Calculated properties

ordered HfGe0.75Sn0.25 [Cmm2, no. 35]; r²SCAN; density ρ: 11.07 g cm⁻³; average nearest-neighbor distance: 2.807 angstrom; cell length a: 6.410 angstrom; unit-cell edge length b: 8.638 angstrom; lattice constant c: 5.694 angstrom; average nearest-neighbor distance at the 4-coordinate Hf site: 2.827 angstrom
ZnAsP [C2, no. 5]; PBEsol; density ρ: 4.795 g cm⁻³; average nearest-neighbor distance: 2.366 angstrom; cell length a: 8.032 angstrom; unit-cell edge length b: 5.524 angstrom; lattice constant c: 5.824 angstrom; conventional unit cell angle β: 113.3 degrees
Pb6MoW3O18 [R3, no. 146]; r²SCAN; density ρ: 8.413 g cm⁻³; average nearest-neighbor distance: 1.981 angstrom; cell length a: 10.12 angstrom; lattice constant c: 14.55 angstrom; average nearest-neighbor distance at the 12-coordinate Pb site: 3.027 angstrom
PbSnSe3 [Amm2, no. 38]; r²SCAN; density ρ: 5.637 g cm⁻³; average nearest-neighbor distance: 2.727 angstrom; cell length a: 5.396 angstrom; unit-cell edge length b: 5.801 angstrom; lattice constant c: 10.59 angstrom; average nearest-neighbor distance at the 6-coordinate Sn site: 2.934 angstrom
WAu4 [I4/mmm]; r²SCAN; density ρ: 18.98 g cm⁻³; average nearest-neighbor distance: 2.840 angstrom; cell length a: 2.850 angstrom; lattice constant c: 20.94 angstrom; average nearest-neighbor distance at the 12-coordinate W site: 2.839 angstrom
zinc-blende CdO; r²SCAN; density ρ: 6.452 g cm⁻³; average nearest-neighbor distance: 2.206 angstrom; cell length a: 5.094 angstrom; closest interatomic contact involving cadmium: 2.206 angstrom; vs experiment: CdO (rock salt, Fm-3m): density 8.2386 g/cm³ (300 K, X-ray density)
IrCo5Pt2 [Amm2, no. 38]; r²SCAN; density ρ: 14.46 g cm⁻³; average nearest-neighbor distance: 2.514 angstrom; cell length a: 4.188 angstrom; unit-cell edge length b: 5.341 angstrom; lattice constant c: 9.004 angstrom; average nearest-neighbor distance at the 12-coordinate Pt site: 2.636 angstrom
Ca3CoO6 [Fm-3m, no. 225]; r²SCAN; density ρ: 3.684 g cm⁻³; average nearest-neighbor distance: 2.037 angstrom; cell length a: 7.916 angstrom; average nearest-neighbor distance at the 6-coordinate Co site: 1.800 angstrom
Pd5Co2Sn [I4/mmm, no. 139]; r²SCAN; density ρ: 10.90 g cm⁻³; average nearest-neighbor distance: 2.657 angstrom; cell length a: 3.929 angstrom; lattice constant c: 15.18 angstrom; average nearest-neighbor distance at the 12-coordinate Pd site: 2.763 angstrom
Nb6Au7 [R-3m, no. 166]; r²SCAN; density ρ: 13.84 g cm⁻³; average nearest-neighbor distance: 2.708 angstrom; cell length a: 5.350 angstrom; lattice constant c: 28.12 angstrom; Au-site bond distance averaged over the first neighbor shell: 2.876 angstrom
WMn2Zn [P4/mmm, no. 123]; PBEsol; density ρ: 11.88 g cm⁻³; average nearest-neighbor distance: 2.536 angstrom; cell length a: 3.001 angstrom; lattice constant c: 5.574 angstrom; average nearest-neighbor distance at the 12-coordinate Mn site: 2.657 angstrom
ZrMn6AlIn3Sn2 [P-6m2, no. 187], ↑↓↑↓ spin stacking of (10-11) planes; PBEsol; density ρ: 8.062 g cm⁻³; average nearest-neighbor distance: 2.637 angstrom
CdMg2ZnS4 [P3m1, no. 156]; PBEsol; density ρ: 3.310 g cm⁻³; average nearest-neighbor distance: 2.409 angstrom; cell length a: 3.971 angstrom; lattice constant c: 13.03 angstrom; average nearest-neighbor distance at the 4-coordinate Mg site: 2.436 angstrom
ZnSe [P63/mmc]; PBEsol; density ρ: 5.390 g cm⁻³; average nearest-neighbor distance: 2.410 angstrom; cell length a: 4.174 angstrom; lattice constant c: 5.896 angstrom; average nearest-neighbor distance at the 3-coordinate Se site: 2.410 angstrom; vs experiment: ZnSe (F-43m): density 5.27 g/cm³ (Irtran 4)
U2Fe2Ga [P4/mbm, no. 127]; PBEsol; density ρ: 13.75 g cm⁻³; average nearest-neighbor distance: 2.513 angstrom; cell length a: 6.909 angstrom; lattice constant c: 3.326 angstrom; average nearest-neighbor distance at the 9-coordinate Fe site: 2.662 angstrom
C26H12Se8 [P-1, no. 2]; rVV10; density ρ: 2.535 g cm⁻³; average nearest-neighbor distance: 1.320 angstrom; cell length a: 6.395 angstrom; unit-cell edge length b: 13.52 angstrom; lattice constant c: 15.27 angstrom; average nearest-neighbor distance at the 2-coordinate Se site: 1.904 angstrom
Mn2Zr2CSn2 [I4/mmm, no. 139]; PBEsol; density ρ: 7.657 g cm⁻³; average nearest-neighbor distance: 2.311 angstrom; cell length a: 4.054 angstrom; lattice constant c: 14.29 angstrom; average nearest-neighbor distance at the 9-coordinate Sn site: 2.851 angstrom
CoAg2PdIn2 [P3m1, no. 156]; r²SCAN; density ρ: 9.835 g cm⁻³; average nearest-neighbor distance: 2.770 angstrom; cell length a: 4.549 angstrom; lattice constant c: 5.754 angstrom; average nearest-neighbor distance at the 14-coordinate Pd site: 3.005 angstrom
Cd2NF [I41/amd, no. 141]; r²SCAN; density ρ: 7.268 g cm⁻³; average nearest-neighbor distance: 2.348 angstrom; cell length a: 4.636 angstrom; average nearest-neighbor distance at the 5-coordinate Cd site: 2.352 angstrom
Au2Ag6P [Immm, no. 71]; r²SCAN; density ρ: 11.51 g cm⁻³; average nearest-neighbor distance: 2.845 angstrom; cell length a: 2.845 angstrom; unit-cell edge length b: 8.636 angstrom; lattice constant c: 12.60 angstrom; average nearest-neighbor distance at the 12-coordinate P site: 2.888 angstrom
Rh2CoAl3 [Cmmm, no. 65]; r²SCAN; density ρ: 7.591 g cm⁻³; average nearest-neighbor distance: 2.504 angstrom; cell length a: 4.144 angstrom; unit-cell edge length b: 12.41 angstrom; lattice constant c: 2.940 angstrom; average nearest-neighbor distance at the 14-coordinate Rh site: 2.717 angstrom
Pd7Ni [Fm-3m], spins alternating (001) planes; PBEsol; density ρ: 11.83 g cm⁻³; average nearest-neighbor distance: 2.711 angstrom
Cd4Mg6TeS3Se6 [Pm, no. 6]; PBEsol; density ρ: 4.053 g cm⁻³; average nearest-neighbor distance: 2.538 angstrom; cell length a: 7.313 angstrom; unit-cell edge length b: 4.224 angstrom; lattice constant c: 17.32 angstrom; conventional unit cell angle β: 97.95 degrees
Zn2GeVP4 [I-4, no. 82]; r²SCAN; density ρ: 3.934 g cm⁻³; average nearest-neighbor distance: 2.331 angstrom; cell length a: 5.408 angstrom; lattice constant c: 10.92 angstrom; average nearest-neighbor distance at the 4-coordinate V site: 2.313 angstrom